crystal  functional  d_min(adatom–B) at the saddle point of the lowest-energy hopping path [Å]  perpendicular height at the transition state for the most favourable hop, referenced to the clean surface's highest atom [Å]  net Bader charge at the saddle point of the lowest-energy hopping path [e]  abs(m_s) of the adatom from Hirshfeld partitioning, saddle point of the lowest-barrier hop [μB]
single W adatom on monolayer h-BN  r2SCAN+rVV10  2.80  2.81  0.08  5.59